HfTa<sub>5</sub>Ru<sub>6</sub> (Cmmm) by r2SCAN → reflectivity at 450 nm 55 %, reflectivity at 550 nm 50 %, reflectivity at 633 nm 49 %, reflectivity at 650 nm 49 %
full-Heusler Co<sub>2</sub>HfSi by r2SCAN → reflectivity at 450 nm 50 %, reflectivity at 550 nm 47 %, reflectivity at 633 nm 43 %, reflectivity at 650 nm 42 %